Crystal & Symmetry & Case & Method & Result \\
\hline
CaCoSiO4 & Pnma & - & PBE+U & lattice parameter along the a axis 11.23 Å; length of lattice vector b 6.439 Å; c-axis lattice parameter 4.872 Å \\
orthorhombic InAlN2 & Pmc21 & +2.4% biaxial strain in the (001) plane, other dimensions held & LDA & strain energy 17.42 meV per atom; average in-plane normal stress (+ tensile, − compressive) 8.855 GPa \\
monoclinic HfSeTe & P2/m & -1.2% uniaxial strain along [100] & PBE+D3(BJ) & lattice parameter along the a axis 6.359 Å; length of lattice vector b 3.792 Å; c-axis lattice parameter 6.562 Å; ρ 8.086 g/cm^3; average nearest-neighbour interatomic distance 2.734 Å; shortest Te–X distance (X in the first shell) 2.861 Å \\
trigonal MgZn4CuO6 & P3m1 & - & MACE-MPA-0 (machine-learned potential) & shear modulus (VRH average) 34.31 GPa; Hill Young's modulus E_H 94.47 GPa; stiffness matrix element C11 184.7 GPa; stiffness matrix element C12 114.0 GPa; stiffness matrix element C13 95.24 GPa; stiffness matrix element C33 172.6 GPa \\